compound & system & functional & remark & electronic energy of the pre-reaction complex with respect to the separated reactants [kJ mol⁻¹] & electronic energy of the transition state relative to the separated reactants, Si-O forms, Si-Cl breaks and H transfer [kJ mol⁻¹] & electronic energy of the post-reactive complex measured from the reactants at infinite separation [kJ mol⁻¹] \\
\hline
H$_{3}$O⁺-promoted acid hydrolysis of the Si-Cl bond of the halogen-etched Si model cluster Si(SiH$_{3}$)$_{3}$-Cl in water & adduct-free direct pathway, 1 M etchant, 6 added explicit waters & ωB97M-V/SMD//B3LYP-D4 & this method missed its lab check; probably too high, as the hydronium must stay beside the bond & -33.3 & -9.0 & -40.1 \\